DFT results

A neutral bromine vacancy (site 3 of 3) in ZrIBr2 (No. 38) (32-atom cell, from the pure elements) was studied in PET-MAD-S 1.6 (machine-learned potential) (remark: doubtful: it includes the strain energy of another functional's geometry), where its formation energy equals 3.61 eV. NiTiO3 (R3c) was studied in PBEsol+DMFT (remark: not the ground state), where its largest lasting moment of a d shell in the paramagnet equals 1.847 μB and its largest instantaneous moment of a d shell equals 1.892 μB. The (001) surface plane of Ca3TaN3 (No. 63) (12.7 Å film) was studied in HISS, where its electron affinity equals 2.68 eV. H4MnPO5F (No. 2) was studied in LDA+U, where its largest spin moment on one atom equals 4.656 μB.